Q: What does the study of doping limits (r2SCAN+rVV10, against HSE06's band edges) give for K₂ZnGeTe₄ [I4̄2m]?
A: The n-type doping limit below the conduction band minimum is -0.26 eV, the p-type doping limit relative to the valence band maximum is 0.18 eV and the lower of the n-type and p-type doping limits is -0.26 eV.

Q: What does the study of doping limits (r2SCAN, against HSE06's band edges) give for HgIn₄P₄S [R3m]?
A: The n-type doping limit below the conduction band minimum is -0.027 eV and the p-type doping limit relative to the valence band maximum is 1.18 eV.